Formula & Space group & Case & Functional & Electronic DOS in a window of about ±0.4 eV centered on the Fermi energy [states/eV per atom] & Spin polarisation in the vicinity of the Fermi level [%] & Total spin moment per cell [Bohr magnetons] & Largest local magnetic moment (spin contribution) [Bohr magnetons] \\
\hline
Al$_5$AgCoRu$_3$ & Cm, No. 8 & iridium-on-ruthenium substitution (Ir$_{\mathrm{Ru}}$) (next to 1 Ag, 7 Al, 2 Co and 4 Ru), substitution level 1/9 & DFT-r2SCAN & 0.352 & -15.85 & 6.996 & 2.039 \\
NiCoMo$_2$ & P4/mmm, No. 123 & neutral antisite cobalt on the nickel sublattice (Co$_{\mathrm{Ni}}$), 32-site supercell & r2SCAN+rVV10 & 0.748 & 11.85 & 6.931 & 1.185 \\